DFT results

compound; case; functional; remark; result
an O vacancy in amorphous In-Ga-Zn oxide (In:Ga:Zn = 1:3:2); Fermi level at the conduction band minimum, against ½O2; HISS; "a learned potential made the glass; not checked against measurements"; "standard deviation of the formation energy over sites, charge state +2 0.72 eV; standard deviation of the formation energy over sites, charge state 0 0.41 eV"
interstitial F in amorphous In-Ga-Zn-O with an In:Ga:Zn atomic ratio of 4:1:1; Fermi level at the conduction band minimum, against ½F2; HSE06 (relaxed in HSE06); "a learned potential made the glass; not checked against measurements"; standard deviation of the formation energy over sites, charge state -1 0.24 eV
one N atom replacing one O atom in amorphous In-Ga-Zn oxide (In:Ga:Zn atomic ratio 3:1:1); Fermi level at the conduction band minimum, against ½N2 and ½O2; r2SCAN; "a learned potential made the glass; not checked against measurements, and a related check on crystals missed; a single hole may be bound too weakly"; standard deviation of the formation energy over sites, charge state 0 0.27 eV
chlorine interstitial in low-density a-InGaZnO4 with a density of 4.75 g cm⁻³; Fermi level at the conduction band minimum, against ½Cl2; r2SCAN; "a learned potential made the glass; not checked against measurements"; standard deviation of the formation energy over sites, charge state -1 0.35 eV
one F atom replacing one O atom in amorphous In-Ga-Zn oxide (In:Ga:Zn atomic ratio 10:1:1); Fermi level at the conduction band minimum, against ½F2 and ½O2; r2SCAN; "a learned potential made the glass; not checked against measurements; the sites that gave a value needn't be typical; some sites trap no further electrons; some of its traps are shallow in r2SCAN, and may ionise in a larger cell"; standard deviation of the formation energy over sites, charge state -1 0.95 eV
interstitial O in amorphous In-Ga-Zn-O with an In:Ga:Zn atomic ratio of 3:1:2; Fermi level at the conduction band minimum, against ½O2; DD-PBE0; "a learned potential made the glass; not checked against measurements, and a related check on crystals missed"; "standard deviation of the formation energy over sites, charge state 0 0.25 eV; standard deviation of the formation energy over sites, charge state -2 0.27 eV"
one N atom replacing one O atom in amorphous In-Ga-Zn oxide (In:Ga:Zn atomic ratio 5:1:6); Fermi level at the conduction band minimum, against ½N2 and ½O2; HSE06; "a learned potential made the glass; not checked against measurements, and a related check on crystals missed; a single hole may be bound too weakly"; standard deviation of the formation energy over sites, charge state 0 0.22 eV
one F atom replacing one O atom in amorphous In-Ga-Zn oxide (In:Ga:Zn atomic ratio 1:2:1); Fermi level at the conduction band minimum, against ½F2 and ½O2; r2SCAN; "a learned potential made the glass; not checked against measurements"; standard deviation of the formation energy over sites, charge state +1 0.26 eV